Simulation summary

According to r2SCAN+rVV10, a film of trigonal Sb2Te(0001) on hexagonal Si3N4(10-10) has a shortest distance across of 2.11 Å and an interface dipole of -1.50 eV.
At the r2SCAN+rVV10 level, P42/mnm TaO2(100) on Cmcm BaZnOS(010) shows a shortest distance across of 2.54 Å and an interface dipole of 0.944 eV.
According to r2SCAN+rVV10, a film of tetragonal TiSb2(101) on fcc Cu(100), coincidence cell 3 has a work of separation of 2.07 J/m², a shortest distance across of 2.47 Å and a contact potential of -0.129 eV.
According to r2SCAN+rVV10, Pm-3m KMgF3(110) on C2/m Ga2O3(100) has a work of separation of 0.664 J/m², a shortest distance across of 1.99 Å and an interface dipole of -1.29 eV.